crystal	case	theory	remark	energy relative to the wurtzite phase [meV per formula unit]
planar-constrained hexagonal h-GaN with 4.17% of the cations replaced by Be and 4.17% by Ge	zero external stress, random alloy modelled by one Ga₄₄Be₂Ge₂N₄₈ SQS	HSE06 on r²SCAN+rVV10 geometries	not checked against measurements	478.7